Computed values

1. indium yttrium aluminum nitride InYAl2N4 (space group #156), +1.5% (0001) biaxial strain: PBEsol (remark: without LO-TO splitting) ω_max(Γ) 759 1/cm